Computed values

monoclinic ordered Hf0.6Zr0.4Se2 (C2/m)
functional: r2SCAN+D3(BJ)-ATM
directional harmonic mean hole mass ⟨1/mh*⟩⁻¹: 0.271 m₀

rhombohedral ordered Hf0.25Zr0.25Ti0.5N (11-20) surface (R-3m), thickness t = 7.8 Å
functional: GGA-PBEsol
DOS within ~0.2 eV of EF: 0.517 states/eV per atom

trigonal Ta2WN3 (P31m), Mo-on-Ta substitution (MoTa), substitution level 1/12
functional: GGA-PBEsol
remark: doubtful: the cells may differ in a second way, such as a distortion that only some of them made, so their differences needn't come from the stated change
DOS within ~0.4 eV of EF: 0.415 states/eV per atom

tetragonal Y2Pd3CuGa4 (P-4m2), neutral antisite Y on the Pd sublattice (YPd) (4-fold site), 30-atom supercell
functional: GGA-PBEsol
DOS within ~0.4 eV of EF: 0.533 states/eV per atom

Sc2TiAs3 (I4/mmm), (110) surface, 5.3 Å film
functional: WC
remark: doubtful: it includes the strain energy of another functional's geometry
surface energy: 0.78 J/m²

rhombohedral Pd3NiSb8 (R-3)
functional: TM
DOS within ~0.4 eV of EF: 0.365 states/eV per atom

tetragonal Pt2Au (110) surface (I4/mmm), thickness t = 9.9 Å
functional: BEEF-vdW
DOS within ~0.2 eV of EF: 1.333 states/eV per atom

Ni5AuCu2In4 (P3m1), Ag substituting for Cu (next to 3 Au, 5 In and 6 Ni), 1 in 6
functional: GGA-PBEsol
ΔE_sub: 0.16 eV